| compound | symmetry | theory | bulk modulus B_0 [GPa] |
|---|---|---|---|
| ZnCdHgSe₂Te | Cm, monoclinic | Stillinger-Weber (force field) | 53 |
| ordered BaS₀.₂₅Se₀.₇₅ | R3̄m, rhombohedral | DFT (PBEsol) | 42 |
| TiMo₃ | P4/mmm, tetragonal | PET-OMAD-S (machine-learned potential) | 213 |
| PdCu | R3̄m, rhombohedral | r2SCAN meta-GGA | 173 |
| LaFe₂SbAs | Cmcm, orthorhombic | PET-OMat-S (machine-learned potential) | 95 |
| W₄SeS₃Te₄ | Cm, monoclinic | HSE06+D3(BJ) | 63 |
| Pt₂CuAl | Pmmm, orthorhombic | DFT (PBEsol) | 221 |
| Na2In3Cl5 | C2/m | DFT (PBEsol) | 18 |
| ScAlTa₂O₈ | Imm2, orthorhombic | MACE-MPA-0 (machine-learned potential) | 197 |
| W₄GaGeC₂ | P6̄m2, hexagonal | DFT (PBEsol) | 240 |
| Sn3SSe5 | R3 | rVV10 | 35 |
| ScTiFe₄ | F4̄3m, cubic | PET-OMat-S (machine-learned potential) | 132 |
| Cd2Hg2ZnTe5 | Imm2 | DFT (PBEsol) | 43 |
| Pt₂Zn₂Sn | P3̄m1, trigonal | SevenNet-0 (machine-learned potential) | 119 |
| ordered Y₂Se₁.₅S₁.₅ | Pmc2₁, orthorhombic | DFT (PBEsol) | 74 |
| ordered SrS₀.₈Se₀.₂ | C2/m, monoclinic | r2SCAN meta-GGA | 51 |